First-principles data

ErCo(CN)6 (P63/mmc)
functional: DFT (r2SCAN)
remark: without LO-TO splitting
highest zone-center phonon: 2267 cm⁻¹

CuAl2Cr3S8 (R3m)
functional: DFT (r2SCAN)
remark: without LO-TO splitting
highest zone-center phonon: 427 cm⁻¹

Ba3Sc2MoO9 (P-3m1)
functional: DFT (r2SCAN)
remark: without LO-TO splitting
highest zone-center phonon: 781 cm⁻¹

Pd2GeO6 (C2/m)
functional: r²SCAN+rVV10
remark: without LO-TO splitting
highest zone-center phonon: 625 cm⁻¹

monoclinic Sr3Sn2As4 (P21/c, no. 14)
functional: r²SCAN+rVV10
remark: without LO-TO splitting
highest zone-center phonon: 234 cm⁻¹

monoclinic AgMgGaSe3 (Cm, no. 8)
functional: r²SCAN+rVV10
remark: without LO-TO splitting
highest zone-center phonon: 308 cm⁻¹

rhombohedral MnIn2TiO6 (R3, no. 146)
functional: r²SCAN+U
remark: without LO-TO splitting
highest zone-center phonon: 649 cm⁻¹

trigonal RbLiCrO4 (P31c, no. 159)
functional: DFT (r2SCAN)
remark: without LO-TO splitting
highest zone-center phonon: 991 cm⁻¹

orthorhombic PbVOF5 (Pbcm, no. 57)
functional: DFT (r2SCAN)
remark: has imaginary modes; without LO-TO splitting
highest zone-center phonon: 1083 cm⁻¹

tetragonal Na2ZnV2O7 (P-421m, no. 113)
functional: DFT (r2SCAN)
remark: has imaginary modes; without LO-TO splitting
highest zone-center phonon: 942 cm⁻¹

trigonal Cs2LiScI6 (P-3m1, no. 164)
functional: r²SCAN+rVV10
remark: without LO-TO splitting
highest zone-center phonon: 302 cm⁻¹

Zr4Fe4Si7 (I4/mmm)
functional: DFT (r2SCAN)
remark: without LO-TO splitting
highest zone-center phonon: 454 cm⁻¹

monoclinic Cu2CdSiTeSe3 (Cm, no. 8)
functional: DFT (r2SCAN)
remark: without LO-TO splitting
highest zone-center phonon: 393 cm⁻¹

CoGeTe3 (R-3)
functional: r²SCAN+rVV10
remark: without LO-TO splitting
highest zone-center phonon: 276 cm⁻¹

triclinic CaPO3F·2H2O (P-1, no. 2)
functional: r²SCAN+rVV10
remark: without LO-TO splitting
highest zone-center phonon: 3686 cm⁻¹

Sr3Cu2RuO9 (P-3m1)
functional: DFT (r2SCAN)
remark: has imaginary modes; without LO-TO splitting
highest zone-center phonon: 721 cm⁻¹